{"formula": "tetragonal Ni9VSc2", "sg": "No. 123", "xc": "r²SCAN", "magnetic moment on the vanadium atom [Bohr magnetons]": -0.05}
{"formula": "monoclinic CrZn2K2Se4", "sg": "No. 12", "xc": "HSE", "calculated band gap E_g [eV]": 3.04}